{"formula": "wurtzite gallium nitride", "case": "Rh_{Ga}, charge +1, spin 1/2, about C1 symmetry, nucleus: N with 3 Ga at 1.94 to 1.99 Å and 1 Rh at 1.98 Å, 1.98 Å from the atom with the most spin", "xc": "HSE06", "¹⁴N A-tensor eigenvalue of smallest magnitude [MHz]": 8.98, "¹⁴N HFC principal value Aii (second largest in magnitude) [MHz]": 11.1, "largest-magnitude principal component of the nitrogen-14 hyperfine interaction [MHz]": 31.9, "core spin-polarisation contribution to the ¹⁴N Fermi contact term [MHz]": -6.12}
{"formula": "wurtzite AlN", "sg": "P63mc", "case": "Cd on Al's site, charge +1, spin 1, about C1 symmetry, nucleus: N with 3 Al at 1.89 to 1.92 Å and 1 Cd at 2.20 Å, with the most spin, mean of 2 alike", "xc": "HSE06", "¹⁴N A-tensor eigenvalue of smallest magnitude [MHz]": -5.70, "¹⁴N HFC principal value Aii (second largest in magnitude) [MHz]": -6.64, "largest-magnitude principal component of the nitrogen-14 hyperfine interaction [MHz]": 32.8, "core spin-polarisation contribution to the ¹⁴N Fermi contact term [MHz]": -13.4}
{"formula": "β-silicon nitride", "sg": "#176", "case": "Mg_{Si}–B_{Si} center, charge -2, spin 1/2, about Cs symmetry, nucleus: N with 3 Si at 1.72 to 1.76 Å, 2.87 Å from the atom with the most spin, mean of 2 alike", "xc": "HSE06", "¹⁴N A-tensor eigenvalue of smallest magnitude [MHz]": 0.74, "¹⁴N HFC principal value Aii (second largest in magnitude) [MHz]": 0.75, "largest-magnitude principal component of the nitrogen-14 hyperfine interaction [MHz]": 9.31, "core spin-polarisation contribution to the ¹⁴N Fermi contact term [MHz]": -2.67}
{"formula": "h-boron nitride", "case": "B_{N}–Al_{B} center, at the measured lattice, charge +3, spin 1/2, about Cs symmetry, nucleus: N with 3 B at 1.43 to 1.49 Å, 3.17 Å from the atom with the most spin, mean of 2 alike", "xc": "HSE06", "¹⁴N A-tensor eigenvalue of smallest magnitude [MHz]": 0.06, "¹⁴N HFC principal value Aii (second largest in magnitude) [MHz]": -0.15, "largest-magnitude principal component of the nitrogen-14 hyperfine interaction [MHz]": 4.13, "core spin-polarisation contribution to the ¹⁴N Fermi contact term [MHz]": -1.30}
{"formula": "sinoite (disilicon dinitride oxide)", "case": "Cr_{Si}, charge -1, spin 3/2, about C1 symmetry, nucleus: N with 2 Si at 1.67 to 1.68 Å and 1 Cr at 1.91 Å, 1.91 Å from the atom with the most spin", "xc": "HSE06", "¹⁴N A-tensor eigenvalue of smallest magnitude [MHz]": -3.56, "¹⁴N HFC principal value Aii (second largest in magnitude) [MHz]": -4.89, "largest-magnitude principal component of the nitrogen-14 hyperfine interaction [MHz]": -5.58, "core spin-polarisation contribution to the ¹⁴N Fermi contact term [MHz]": -0.06}